First-principles data

Na2Al2Se3S in C2, #5
functional: r²SCAN+rVV10
E_form: -1.26 eV per atom

Ni2CoTeO6 in R3
functional: r²SCAN+U
hole effective mass in the ab plane: 4.4 m_0
effective hole mass along the crystallographic c axis: 43 m_0

SrLaAgS3 in Pnma
functional: DFT-HSE06
computed direct band gap: 2.57 eV
bandgap calculated with spin–orbit coupling (SOC): 2.55 eV

Zn3CoAl8O16 in P-4m2, #115
functional: r²SCAN+U
∂E_g/∂p: 25.9 meV/GPa
computed dE_g/d ln V: -5.51 eV
slope of ln(magnetic moment) vs. ln(volume): 0.02
bulk modulus −V(∂P/∂V): 213 GPa